formula, symmetry, functional, result, lab value
Ba2NiPt, R3m, r2SCAN+rVV10, Fermi-level DOS projected onto Ba 5d orbitals (per eV per Ba atom) 0.45; Fermi-level DOS projected onto Ni 3d orbitals (per eV per Ni atom) 0.35; Fermi-level DOS projected onto Pt 5d orbitals (per eV per Pt atom) 0.14, -
PdSO₃, P2₁/m, HSE, calculated E_gap 3.29 eV, -
ordered Sr₀.₅Ca₀.₅Cu₂Al, P6̄m2, r²SCAN, shear modulus of elasticity 32.3 GPa; Young modulus 82.2 GPa; transverse contraction ratio 0.27; crystal density 4.48 g cm⁻³; bulk modulus −V(∂P/∂V) 57.1 GPa; Ranganathan–Ostoja-Starzewski anisotropy index 2.4, -
GaRh₅Ti₄, P4/mmm, r²SCAN, E_f -0.80 eV per atom, -
AuPdV, C2/c, r²SCAN, plasma frequency 2.20 eV; RMS Fermi velocity 2.38 ×10⁵ m/s; product of resistivity and mean free path 26.3 ×10⁻¹⁶ Ω m²; minimum plasma frequency 1.94 eV; ħω_p (max) 2.63 eV; resistivity × MFP along the best axis 19.3 ×10⁻¹⁶ Ω m², -
PbRu₂Th₂, Cmmm, r²SCAN, E_f -0.54 eV per atom, -
Au4SnBi2Sb, I4/mmm, r2SCAN+rVV10, Fermi-level DOS including spin-orbit effects 0.42 per eV per atom, -
Zn₂Ir₂FeMnTa₂, P4̄m2, r²SCAN, shear modulus of elasticity 65.0 GPa; Young modulus 176 GPa; transverse contraction ratio 0.35; crystal density 14.1 g cm⁻³; bulk modulus −V(∂P/∂V) 198 GPa; Ranganathan–Ostoja-Starzewski anisotropy index 4.9, -
La3Mg7In2, R-3m, r²SCAN, L* 85; a* value 0.00; b* value 5; CIELAB chroma C* 5, -
PtNiCaGe₂, I4̄m2, r²SCAN, calcium electric field gradient (Vzz) -0.87 ×10²¹ V/m²; ηQ(Ca) 0.00; unsigned quadrupole coupling constant (QCC) of Ca 0.855 MHz; Ca NQR frequency ν_NQR (highest line) 0.183 MHz; nickel electric field gradient (Vzz) 0.90 ×10²¹ V/m²; ηQ(Ni) 0.00, -
C₂₆H₂₄CuN₆O₆, P1̄, r2SCAN+rVV10, average QTAIM atomic volume of N 15.1 Å^3; average QTAIM atomic volume of H 6.0 Å^3; average QTAIM atomic volume of Cu 11.0 Å^3; average QTAIM atomic volume of C 9.4 Å^3; average QTAIM atomic volume of O 17.2 Å^3, -
KInBr3, P-3, HSE, calculated direct band gap 3.38 eV; calculated band gap with SOC 3.31 eV, -
IrNiW₂, Pmmm, r²SCAN, DOS at the Fermi level 0.63 per eV per atom, -
half-Heusler ZrFeTe, -, r²SCAN, K/G 1.80; longitudinal sound velocity 5.59 km s⁻¹; shear wave velocity 3.16 km s⁻¹; average sound velocity 3.51 km s⁻¹; Debye characteristic temperature 395 K; minimum lattice contribution to the thermal conductivity 0.95 W/mK, -
Sr2Ti2O5, Cmmm, r2SCAN+U, Fermi-level DOS projected onto Sr 4d orbitals (per eV per Sr atom) 0.003; Fermi-level DOS projected onto Ti 3d orbitals (per eV per Ti atom) 0.044; Fermi-level DOS projected onto O 2p orbitals (per eV per O atom) 0.003, -
PuFr₂O₂Cl₄, C2/m, r2SCAN+rVV10, electron effective mass me* along the b direction 7.3 mₑ; electron effective mass along [001] 34 mₑ, -
USr₂N₃, Fddd, r²SCAN, electron effective mass 0.88 mₑ, -
Hf₄Ge₂CN, P3̄m1, r²SCAN, interband ε2 at 0.5 eV 46; interband ε2 at 0.75 eV 35; interband ε2 at 1 eV 26; interband ε2 at 1.25 eV 22; interband ε2 at 1.5 eV 19; interband ε2 at 2 eV 17, -
InNi₆Sc₁₂, Im3̄, r²SCAN, Sc magnetic moment 0.06 μ_B; Ni magnetic moment 0.07 μ_B, -
In₃Mg₅, Cmmm, r²SCAN, real relative permittivity (n² − k²) at 633 nm -35; imaginary part of the dielectric constant at a wavelength of 633 nm 24, -
Co₁₁Y₃B₄, P6/mmm, r²SCAN, average QTAIM atomic volume of Y 13.7 Å^3; average QTAIM atomic volume of Co 12.5 Å^3; average QTAIM atomic volume of B 8.5 Å^3, -
Bi₈Cu₃Y₄, P4̄m2, r2SCAN+rVV10, interband ε2 at 0.5 eV 56; interband ε2 at 0.75 eV 30; interband ε2 at 1 eV 23; interband ε2 at 1.25 eV 18; interband ε2 at 1.5 eV 15; interband ε2 at 2 eV 17, -
InBa₄O₂, Ima2, r2SCAN+rVV10, 5p orbital population per Ba atom (occupied states) 5.9; band center ε_5p − EF of occupied Ba states -13.95 eV; 5s orbital population per In atom (occupied states) 1.7; band center ε_5s − EF of occupied In states -4.72 eV; 5p orbital population per In atom (occupied states) 3.3; band center ε_5p − EF of occupied In states -0.59 eV, -
Ni₆CrMo, Fmmm, r²SCAN, molybdenum electric field gradient (Vzz) -2.96 ×10²¹ V/m²; ηQ(Mo) 0.13; unsigned quadrupole coupling constant (QCC) of Mo 1.57 MHz; Mo NQR frequency ν_NQR (highest line) 0.471 MHz; chromium electric field gradient (Vzz) 0.83 ×10²¹ V/m²; ηQ(Cr) 0.39, -
BNH₃F₃, Pbca, r2SCAN+rVV10, average B Bader charge 2.47 e; average N Bader charge -1.36 e; average H Bader charge 0.49 e; average F Bader charge -0.86 e, -
Fe₂PbKCl₈, P1, r2SCAN+U+rVV10 shifted to the HSE06 gap, refractive index n at 45° from [010] (λ = 589 nm) 1.90; principal refractive index at 589 nm (axis inclined 21° to c) 1.97; real part of the refractive index at 589 nm with the electric field 22° off the a axis 1.99, -
Nb₂TaHfC₄, P2/m, r²SCAN, Fermi-level DOS including spin-orbit effects 0.33 per eV per atom; cohesive energy including spin-orbit coupling 7.86 eV per atom, -
Sc₂La, P3̄m1, r²SCAN, interband ε2 at 0.5 eV 93; interband ε2 at 0.75 eV 62; interband ε2 at 1 eV 45; interband ε2 at 1.25 eV 38; interband ε2 at 1.5 eV 35; interband ε2 at 2 eV 21, -
TaO₂F₅, Imm2, r2SCAN+rVV10, cohesive energy including spin-orbit coupling 4.80 eV per atom, -
rock salt LiCl, Fm3̄m, r²SCAN, shear modulus of elasticity 23.9 GPa; Young modulus 58.3 GPa; transverse contraction ratio 0.22; crystal density 2.11 g cm⁻³; bulk modulus −V(∂P/∂V) 34.8 GPa; Ranganathan–Ostoja-Starzewski anisotropy index 0.13, "shear modulus = 19.23 GPa (rock salt, 295 K, Hill average of measured single-crystal constants, ultrasonic pulse), Young's modulus = 47.97 GPa (NaCl structure, polycrystal, 298 K, Voigt-Reuss-Hill average of single-crystal constants, from single-crystal elastic constants), Poisson's ratio = 0.217 (rock salt, 300 K, Hill average of measured single-crystal constants, ultrasonic pulse), density = 2.07 g/cm³ (theoretical density), bulk modulus = 29.8 GPa (rocksalt, 298 K, isothermal, from compiled compressibilities)"
ordered W₀.₅Mo₀.₅Mn₂, F4̄3m, r²SCAN, magnitude of the spin contribution to the manganese magnetic moment in the presence of SOC 2.82 μ_B, -
Sn₃La₅O, I4/mcm, r²SCAN, bulk modulus −V(∂P/∂V) 48.9 GPa, -